Simulation summary

Task: estimate the GGA-PBEsol result for trigonal CoAuCuBi₃ (P3̄m1) ((112̄0)-plane biaxial strain: -2.4%).
Answer: density of states within about 0.4 eV of the Fermi level 0.649 states/eV per atom, energy relative to the unstrained cell 9.443 meV/atom and mean in-plane stress, positive in tension -3.054 GPa

Q: What does rVV10 give for triclinic C₂₀H₂₀AsF₆O₄S₁₂ (P1̄) (pressurized to 4 GPa)?
A: The density of states within about 0.4 eV of the Fermi level is 0.065 states/eV per atom.